First-principles data

a learned potential, harmonic, on a structure that the potential relaxed and DFT didn't run on HfZrN [P3m1] finished: minimum optical mode frequency at Γ from a machine-learning force field (MLFF, imaginary modes negative) = 135 1/cm, ML-potential frequency of the top Gamma-point phonon excluding the LO shift = 512 1/cm, lowest cell-doubling zone-boundary phonon frequency (MLIP, imaginary modes shown as negative) = 48 1/cm, MLIP minimum phonon frequency ω_min (negative if imaginary, otherwise 0) = 0 1/cm, maximum phonon frequency (machine-learning potential) = 524 1/cm, first moment of the normalised phonon DOS from a machine-learned potential = 265 1/cm
r²SCAN run on TiNb4Mo3 [P4/mmm], (214) surface finished: work function Φ = 3.81 eV
HSE run on rosiaite-type CaSb2O6 finished: theoretical min. direct gap = 5.12 eV
r²SCAN run on BiAlTeCl4 [I-4] finished: formation energy from the elements = -1.32 eV per atom
r²SCAN run on Cd2ZnSe3 [Cmc2_1] finished: bulk modulus B = 56 GPa
r²SCAN run on LiZnInF6 [P321], (10-10) surface finished: γ_surf = 0.68 J/m2
r²SCAN+rVV10 run on Ba4Sn2Bi5 [P2/m], (210) surface finished: γ_surf = 0.52 J/m2
r²SCAN run on Mg3Ni2O4(O2) [C2/m] finished: bulk modulus B = 169 GPa